Calculated properties

Within r2SCAN+rVV10, B at an interstitial site in tetragonal ordered Hg0.75Zn0.25Se in I-42m, tetragonal is found to have a binding energy of one added B atom of -2.30 eV, a volume that one added B atom takes up of -2.1 Å³ and a change of the cell's net moment with one B atom added of 0.00 μB.
Within r2SCAN+rVV10, triclinic C6F26IrO6RuSb4 in P1, triclinic (remark: the magnetic order is undecided) is found to have a largest atomic moment of 0.51 μB, a magnetisation of 0.02 T and a lead of parallel spins over the best other order of 0.0 meV per magnetic atom.
Within optB86b-vdW, monoclinic SbSe3Te in P2_1/m, monoclinic is found to have a density of 5.43 g/cm³, an energy above competing phases of 102 meV/atom and a states at Fermi level of 0.36 per eV per atom.
Within RPBE, the (001) surface plane of orthorhombic CsTl4Zn in Immm, orthorhombic (remark: relaxed again to a b axis 24% longer than its try's) is found to have an adsorption energy of CO by RPBE of -0.10 eV, an adsorption energy of COOH by RPBE of 0.22 eV and an adsorption energy of CO less that of COOH by RPBE of -0.33 eV.
Within r2SCAN meta-GGA, the (110) surface of Heusler Pd2TiSn in Fm-3m is found to have a surface energy of 1.4 J/m².
tetragonal Bi4Sc5Se in I4/mmm, tetragonal was studied in r2SCAN+rVV10, where its volume equals 26 Å³ per atom.
monoclinic Hf2S3 in C2/m, monoclinic was studied in r2SCAN+rVV10, where its volume equals 20 Å³ per atom.
monoclinic La6O12Zn2 in Cm, monoclinic was studied in r2SCAN meta-GGA, where its shear modulus equals 35 GPa and its Young's modulus equals 96 GPa.